formula	system	method	remark	result
Ge (Fd-3m) doped with 0.781 at.% substitutional Mg (3.4×10²⁰ cm⁻³)	neutral dopants in a periodic supercell, undoped r2SCAN lattice parameters, without SOC, CBM taken at L	LAK on r²SCAN geometries	not checked against measurements	ΔE_VBM (doped minus undoped, host cores aligned) 0.154 eV; spectral weight P_Km(k) of the valence band edge state 80 %; magnesium character of the valence band edge 1.4 %; energy shift of the bottom of the conduction band on doping, with the cores of the host atoms lined up 0.037 eV; unfolded spectral weight of the conduction band minimum 95 %; Mg character at the bottom of the conduction band 0.0 %
elementary step Rh(CH2CHCH2)(CO)2* → Rh(CH2CHCH)(CO)2* + H* on O-covered Rh(211) with 7.5 preadsorbed O atoms per nm²	periodic surface cell of 1.07 square nanometres	r²SCAN+rVV10//rev-vdW-DF2	the same calculation in rev-vdW-DF2 missed its lab check on clean surfaces' barriers; the layer rearranges into a higher form than its reference, and a lower one may exist; the slab's lower magnetic state isn't used; it binds differently on the clean surface	change in apparent activation energy relative to the clean surface, both measured from the gas phase 2.11 eV